Simulation summary

Formula  Space group  Case  Functional  Remark  Result
Al4 As3 In2 Sb3  P3m1  -  DFT-HSE06  -  theoretical E_gap 0.43 eV
Sn2ZnO2Cl2  C2/m  -  DFT-PBEsol  -  V/N 19.1 Å³/atom
Ge5SnS5Se  Pm  -  DFT-HSE06  -  theoretical E_gap 0.00 eV
C7H6N2  P21  -  DFT (LDA)  doubtful: it includes the strain energy of another functional's geometry  formation enthalpy -0.06 eV atom⁻¹
Ir1 Si1 Ti1  P-62m  -  DFT-HSE06  -  theoretical E_gap 0.00 eV
Ba4 O8 Sb1 Y1  Cmmm  -  DD-r2SCANH  -  theoretical minimum vertical band gap 5.796 eV
Ga2 Hf1 Nb2 Zr1  P4/mmm  -  DFT-r2SCAN  -  reflectivity R(λ = 589 nm) 50.60 %; index of refraction n for 589 nm light 2.958; 589 nm extinction coefficient 2.879; index of refraction n for 193 nm light 2.042; 193 nm extinction coefficient 1.925
Al1 B1 Mn1  Cmmm  -  r2SCAN+rVV10  -  DOS near E_F (about ±0.2 eV) 0.368 states/eV per atom
Ag1 In2 Zn1  R-3m  -  r2SCAN+D4  -  V/N 20.3 Å³/atom
Ga1 La1 N1 Pt1  P4/nmm  -1.2% uniaxial strain along [100]  SCAN  -  DOS near E_F (about ±0.2 eV) 0.296 states/eV per atom
Ag1 Ga2 I1 S3  Cm  -  PET-MAD-S 1.6 (machine-learned potential)  -  G_Hill 18.22 GPa; E_Hill 47.24 GPa; Voigt-Reuss-Hill Poisson ratio ν_VRH 0.297; longitudinal acoustic velocity (polycrystalline average) 3.735 km/s; isotropic aggregate V_S 2.008 km/s; θ_D from the mean sound velocity 229.2 K
As2 Ba5 O1 Se1  P4/mmm  -  DFT-PBEsol  -  bulk modulus B 40 GPa